DFT results

In5As2Sb3 in R3m | MACE-MPA-0 (machine-learned potential) | elastic constant C44: 15.57 GPa | Poisson's ratio (Hill average): 0.322 | Vickers hardness (empirical estimate): 2.683 GPa | longitudinal speed of sound in a polycrystal: 3.541 km/s | transverse speed of sound in a polycrystal: 1.816 km/s | elastic Debye temperature: 187.7 K
tetragonal In2AlGaS4 in I-42m | PET-MAD-S 1.6 (machine-learned potential) | elastic constant C44: 18.90 GPa | Poisson's ratio (Hill average): 0.260 | longitudinal speed of sound in a polycrystal: 4.056 km/s | transverse speed of sound in a polycrystal: 2.310 km/s | elastic Debye temperature: 268.4 K
tetragonal AgHg2InTe4 in I-42m | DFT (r2SCAN) | elastic constant C44: 20.25 GPa | Poisson's ratio (Hill average): 0.346 | longitudinal speed of sound in a polycrystal: 2.970 km/s | transverse speed of sound in a polycrystal: 1.439 km/s | elastic Debye temperature: 147.5 K
tetragonal Zr2CuAl in I4/mmm | PET-MAD-S 1.6 (machine-learned potential) | elastic constant C44: 79.45 GPa | Poisson's ratio (Hill average): 0.359 | longitudinal speed of sound in a polycrystal: 4.876 km/s | transverse speed of sound in a polycrystal: 2.288 km/s | elastic Debye temperature: 292.0 K
rhombohedral Ga8PAs3Sb4 in R3m | DFT-PBEsol | elastic constant C44: 31.88 GPa | Poisson's ratio (Hill average): 0.249 | Vickers hardness (empirical estimate): 5.432 GPa | longitudinal speed of sound in a polycrystal: 4.485 km/s | transverse speed of sound in a polycrystal: 2.593 km/s | elastic Debye temperature: 292.2 K
tetragonal SrCuPF in P4/nmm | PET-MAD-S 1.6 (machine-learned potential) | elastic constant C44: 41.08 GPa | Poisson's ratio (Hill average): 0.304 | longitudinal speed of sound in a polycrystal: 4.958 km/s | transverse speed of sound in a polycrystal: 2.633 km/s | elastic Debye temperature: 339.7 K
CaMg2AsP in P-3m1, 2 + 2 superlattice | PET-MAD-S 1.6 (machine-learned potential) | elastic constant C44: 44.60 GPa | Poisson's ratio (Hill average): 0.187 | longitudinal speed of sound in a polycrystal: 6.180 km/s | transverse speed of sound in a polycrystal: 3.836 km/s | elastic Debye temperature: 446.6 K
trigonal Ga5Al3N6As2 in P3m1 | MACE-MPA-0 (machine-learned potential) | elastic constant C44: 41.57 GPa | Poisson's ratio (Hill average): 0.306 | longitudinal speed of sound in a polycrystal: 5.872 km/s | transverse speed of sound in a polycrystal: 3.105 km/s | elastic Debye temperature: 432.1 K
cubic ZrPtCoAl in F-43m | hybrid DFT (HSE06) (remark: not the ground state) | elastic constant C44: 100.1 GPa | largest spin moment on one atom: 1.901 μB | Poisson's ratio (Hill average): 0.305 | longitudinal speed of sound in a polycrystal: 5.240 km/s | transverse speed of sound in a polycrystal: 2.777 km/s | elastic Debye temperature: 369.0 K
rhombohedral MgAl2TiO6 in R-3 | PET-OMat-S (machine-learned potential) | elastic constant C44: 48.02 GPa | Poisson's ratio (Hill average): 0.237 | longitudinal speed of sound in a polycrystal: 8.423 km/s | transverse speed of sound in a polycrystal: 4.942 km/s | elastic Debye temperature: 743.0 K
Mg2LaAg2 in I4/mmm | PET-OMat-S (machine-learned potential) | elastic constant C44: 21.34 GPa | Poisson's ratio (Hill average): 0.412
trigonal HgZn3Se2Te2 in P3m1 | DFT-PBEsol | elastic constant C44: 17.19 GPa | Poisson's ratio (Hill average): 0.327 | longitudinal speed of sound in a polycrystal: 3.524 km/s | transverse speed of sound in a polycrystal: 1.786 km/s | elastic Debye temperature: 199.6 K
C3GeSi6 in R3m | GFN1-xTB (tight binding) | elastic constant C44: 53.75 GPa | Poisson's ratio (Hill average): 0.283 | Vickers hardness (empirical estimate): 9.044 GPa | longitudinal speed of sound in a polycrystal: 8.168 km/s | transverse speed of sound in a polycrystal: 4.494 km/s | elastic Debye temperature: 597.9 K
cubic Pb6SiO8 in F-43m | DFT-PBEsol | elastic constant C44: 27.51 GPa | median energy of the optical transitions: 5.127 eV | Poisson's ratio (Hill average): 0.252 | longitudinal speed of sound in a polycrystal: 2.875 km/s | transverse speed of sound in a polycrystal: 1.655 km/s | elastic Debye temperature: 202.6 K
Hg6S3Se2Te in P-4m2 | Stillinger-Weber (force field) | elastic constant C44: 24.40 GPa | Poisson's ratio (Hill average): 0.347 | longitudinal speed of sound in a polycrystal: 3.197 km/s | transverse speed of sound in a polycrystal: 1.547 km/s | elastic Debye temperature: 171.8 K
NaLiBe2P2 in P-3m1 | PET-OMat-S (machine-learned potential) | elastic constant C44: 21.68 GPa | Poisson's ratio (Hill average): 0.201 | longitudinal speed of sound in a polycrystal: 7.481 km/s | transverse speed of sound in a polycrystal: 4.575 km/s | elastic Debye temperature: 602.7 K
Ta2AuMg in P4/mmm | PET-OMat-S (machine-learned potential) | elastic constant C44: 94.24 GPa | Poisson's ratio (Hill average): 0.350 | longitudinal speed of sound in a polycrystal: 3.665 km/s | transverse speed of sound in a polycrystal: 1.760 km/s | elastic Debye temperature: 223.6 K
rhombohedral KRuSe2 in R3m | PET-OMat-S (machine-learned potential) | elastic constant C44: 21.24 GPa | Poisson's ratio (Hill average): 0.324 | longitudinal speed of sound in a polycrystal: 3.850 km/s | transverse speed of sound in a polycrystal: 1.964 km/s | elastic Debye temperature: 228.2 K
trigonal CsNaAg2Se2 in P-3m1 | PET-OMAD-S (machine-learned potential) | elastic constant C44: 14.62 GPa | Poisson's ratio (Hill average): 0.279 | longitudinal speed of sound in a polycrystal: 3.105 km/s | transverse speed of sound in a polycrystal: 1.720 km/s | elastic Debye temperature: 192.9 K
rhombohedral Na4ZnAs2 in R-3m | PET-MAD-S 1.6 (machine-learned potential) | elastic constant C44: 2.31 GPa | Poisson's ratio (Hill average): 0.334 | longitudinal speed of sound in a polycrystal: 3.567 km/s | transverse speed of sound in a polycrystal: 1.783 km/s | elastic Debye temperature: 200.0 K
rhombohedral LiRuBr6 in R-3 | hybrid DFT (HSE06) (remark: not the ground state) | elastic constant C44: 5.20 GPa | largest spin moment on one atom: 1.993 μB | Poisson's ratio (Hill average): 0.293 | longitudinal speed of sound in a polycrystal: 2.221 km/s | transverse speed of sound in a polycrystal: 1.202 km/s | elastic Debye temperature: 131.9 K
trigonal Cd3Hg3S2Se4 in P3m1 | Stillinger-Weber (force field) | elastic constant C44: 23.96 GPa | Poisson's ratio (Hill average): 0.295 | longitudinal speed of sound in a polycrystal: 3.682 km/s | transverse speed of sound in a polycrystal: 1.984 km/s | elastic Debye temperature: 220.1 K
NbZr5C6 in P-3m1 | PET-OMAD-S (machine-learned potential) | elastic constant C44: 177.4 GPa | Poisson's ratio (Hill average): 0.229 | longitudinal speed of sound in a polycrystal: 7.899 km/s | transverse speed of sound in a polycrystal: 4.684 km/s | elastic Debye temperature: 667.4 K
hexagonal Rh3Cd in P63/mmc | hybrid DFT (HSE06) | elastic constant C44: 63.41 GPa | Poisson's ratio (Hill average): 0.328 | longitudinal speed of sound in a polycrystal: 5.086 km/s | transverse speed of sound in a polycrystal: 2.574 km/s | elastic Debye temperature: 349.1 K
tetragonal HgMg3S4 in P-4m2 | PET-OMAD-S (machine-learned potential) | elastic constant C44: 25.00 GPa | Poisson's ratio (Hill average): 0.366 | longitudinal speed of sound in a polycrystal: 4.678 km/s | transverse speed of sound in a polycrystal: 2.152 km/s | elastic Debye temperature: 253.2 K
cubic BaLu2O4 in Fd-3m | hybrid DFT (HSE06) | elastic constant C44: 53.16 GPa | Poisson's ratio (Hill average): 0.356 | longitudinal speed of sound in a polycrystal: 4.653 km/s | transverse speed of sound in a polycrystal: 2.200 km/s | elastic Debye temperature: 287.7 K
tetragonal MgCdPb2P4 in I-4 | DFT-PBEsol | elastic constant C44: 32.17 GPa | Poisson's ratio (Hill average): 0.315 | longitudinal speed of sound in a polycrystal: 4.015 km/s | transverse speed of sound in a polycrystal: 2.088 km/s | elastic Debye temperature: 233.8 K
AgHg2GaS4 in I-42m | PET-OMAD-S (machine-learned potential) | elastic constant C44: 23.81 GPa | highest zone-centre vibration of the computed cell: 325.9 cm⁻¹ | Poisson's ratio (Hill average): 0.372 | longitudinal speed of sound in a polycrystal: 3.688 km/s | transverse speed of sound in a polycrystal: 1.667 km/s | elastic Debye temperature: 196.6 K
rhombohedral Pb3SnSe2Te2 in R3m | PET-MAD-S 1.6 (machine-learned potential) | elastic constant C44: 32.45 GPa | Poisson's ratio (Hill average): 0.285 | longitudinal speed of sound in a polycrystal: 3.012 km/s | transverse speed of sound in a polycrystal: 1.652 km/s | elastic Debye temperature: 173.0 K
trigonal GeSi4C5 in P3m1 | PET-MAD-S 1.6 (machine-learned potential) | elastic constant C44: 147.0 GPa | Poisson's ratio (Hill average): 0.172 | Vickers hardness (empirical estimate): 25.73 GPa | longitudinal speed of sound in a polycrystal: 10.62 km/s | transverse speed of sound in a polycrystal: 6.684 km/s | elastic Debye temperature: 995.0 K
tetragonal K2MgGeSe4 in I-42m | SevenNet-0 (machine-learned potential) | elastic constant C44: 4.50 GPa | Poisson's ratio (Hill average): 0.322 | longitudinal speed of sound in a polycrystal: 2.740 km/s | transverse speed of sound in a polycrystal: 1.403 km/s | elastic Debye temperature: 153.4 K
tetragonal AuAg2Sn in P4/mmm | PET-OMat-S (machine-learned potential) | elastic constant C44: 8.59 GPa | Poisson's ratio (Hill average): 0.432 | longitudinal speed of sound in a polycrystal: 2.873 km/s | transverse speed of sound in a polycrystal: 0.994 km/s | elastic Debye temperature: 125.1 K